First-principles data

We ran r²SCAN on a Ru substitutional on Ag (RuAg) (site 2 of 2) in Ag2ZnSiO4 (Pc) (doped with 12.5% ruthenium) and found that its length of lattice vector a is 5.439 Å, its b-axis length is 5.523 Å, its lattice constant c is 8.618 Å, its mean dopant–neighbour distance over the 4 closest atoms is 2.258 Å and its change in average atomic volume is -0.687 %.